r2SCAN+rVV10 predicts that the etch step (*N)SiF3 + HF(g) + HF(g) → *NH + HF(g) + SiF4(g) (HF breaking the last Si-N back bond, with a second HF as the proton's relay; once the site has reacted with 2 HF) on a-Si<sub>3</sub>N<sub>4</sub> with 4.3 NH<sub>2</sub>/nm² and 4.3 NH/nm² (at the silicon atom originally bound to fluorine at 1.57, 1.58 and 1.59 Å and to nitrogen at 1.68 Å, with the 1.68 Å bond being cleaved, 1.16 nm² slab model) (remark: not checked against measurements; a better way to the gas may need less; its edge-sharing tetrahedra may be unusually reactive; one patch of a glass that a learned potential made; one site of one small amorphous model; the by-product is still bonded; the reference surface relaxed to a lower form; the surface is metastable, as it has a lower form) has a ΔE<sub>des</sub> for removal of both gas-phase products of 0.82 eV.